Computed values

[r2SCAN+rVV10] (10-10) BaNi2Si surface in #194, film thickness 13.9 Å: surface energy = 1.52 J/m²
[EAM (force field)] (100) TiFe2Co5 surface in #139, film thickness 5.8 Å: surface energy = 1.87 J/m²
[r²SCAN] (110) fergusonite LaNbO4 surface in #15, film thickness 4.9 Å: surface energy = 0.95 J/m²
[MACE-MPA-0+D3(BJ) (machine-learned potential)] (010) IrAsTe surface in #29, film thickness 6.2 Å: surface energy = 1.31 J/m²
[HISS] AuSn2Sb in R-3m, (11-20) surface, 6.3 Å film (remark: doubtful: it includes the strain energy of another functional's geometry): surface energy = 0.53 J/m²
[r2SCAN+D3(BJ)-ATM] (100) SnTe5 surface in #10, film thickness 21.9 Å: surface energy = 0.36 J/m²
[r²SCAN] (001) Ba2PdO3 surface in #71, film thickness 6.6 Å: surface energy = 0.52 J/m²
[SevenNet-0 (machine-learned potential)] VCu2 in P6/mmm, (10-10) surface, 7.2 Å film: surface energy = 1.82 J/m²
[HSE12] (10-10) YAuSi surface in #189, film thickness 18.0 Å (remark: doubtful: it includes the strain energy of another functional's geometry): surface energy = 1.65 J/m²
[HISS] Ru2CoCuAl2 in P4/mmm, (101) surface, 8.3 Å film (remark: doubtful: it includes the strain energy of another functional's geometry): surface energy = 2.45 J/m²
[HSE12] (010) Fe2Pt2PdNi surface in #8, film thickness 5.7 Å (remark: doubtful: it includes the strain energy of another functional's geometry): surface energy = 1.77 J/m²
[HSE] (010) PbGe2F6 surface in #12, film thickness 10.4 Å (remark: doubtful: it includes the strain energy of another functional's geometry): surface energy = -0.01 J/m²
[TM] (100) CoPSe surface in #29, film thickness 11.0 Å (remark: doubtful: it includes the strain energy of another functional's geometry): surface energy = 1.37 J/m²
[r²SCAN] (010) ZnAl3 surface in #12, film thickness 4.2 Å: surface energy = 1.04 J/m²
[r2SCAN+D3(BJ)-ATM] SrZn in Pnma, (001) surface, 15.5 Å film: surface energy = 0.64 J/m²
[MACE-MPA-0 (machine-learned potential)] (001) chi-Fe5C2 surface, film thickness 9.7 Å: surface energy = 2.69 J/m²
[MACE-MPA-0 (machine-learned potential)] (010) Mg2ZnO3 surface in #65, film thickness 6.4 Å: surface energy = 0.72 J/m²
[GGA-PBEsol] (100) Y4AsTe3 surface in #139, film thickness 6.0 Å: surface energy = 0.44 J/m²
[SevenNet-0 (machine-learned potential)] Ni4Cu3Al in I4/mmm, (100) surface, 3.6 Å film: surface energy = 1.90 J/m²
[GGA-PBEsol] (11-20) CsScCdBr6 surface in #149, film thickness 7.0 Å: surface energy = 0.11 J/m²
[r²SCAN] Na3BiO4 in P2/c, (110) surface, 8.5 Å film (remark: doubtful: the cell's symmetry or starting geometry may have kept it from a lower structure): surface energy = 1.35 J/m²
[rev-vdW-DF2] (010) Pd2P surface in #36, film thickness 8.3 Å (remark: doubtful: it includes the strain energy of another functional's geometry): surface energy = 1.24 J/m²
[r²SCAN] (10-10) Fe3In surface in #194, film thickness 9.3 Å: surface energy = 1.33 J/m²
[GGA-PBEsol] (10-10) beta-TeO3 surface, film thickness 4.3 Å (remark: doubtful: the cells may differ in a second way, such as a distortion that only some of them made, so their differences needn't come from the stated change): surface energy = 0.63 J/m²